Simulation summary

Q: What does RPBE on r²SCAN+rVV10 geometries give for a capacitor at V = 0 (film: wurtzite AlN (0001), both electrodes: IrO₂ (101) with O termination) (8 cation planes thick, rutile IrO2 strained to fit the film, single domain, polarized from bottom to top, with one N moved from the film's outermost layer into the electrode at the bottom interface, one per 50 Å², neutral cell) (remark: not checked against measurements; an electrode reconstructed; the vacancy moved or changed its form; the defect is spread over several sites)?
A: The energy to transfer that N atom into the electrode is -0.87 eV.

Task: estimate the LDA on r²SCAN+rVV10 geometries result for a shorted capacitor of wurtzite Al0.67Sc0.33N (0001) between Si-ended CoSi2(111) electrodes (8 cation planes thick, ordered alloy with zigzag chains of the rarer cation, fluorite-type CoSi2 strained to fit the film, abrupt single-domain model, polarized from bottom to top, with one N moved from the film's outermost layer into the electrode at the top interface, one per 83 Å², neutral cell) (remark: not checked against measurements; an electrode reconstructed).
Answer: energy to transfer that N atom into the electrode 4.17 eV

Task: estimate the PBEsol on r²SCAN+rVV10 geometries result for a wurtzite AlN(0001) capacitor with short-circuited W(110) electrodes (8 cation planes thick, bcc W strained to fit the film, abrupt single-domain model, polarized from bottom to top, with one N moved from the film's outermost layer into the electrode at the bottom interface, one per 42 Å², neutral cell) (remark: not checked against measurements).
Answer: energy to transfer that N atom into the electrode 3.05 eV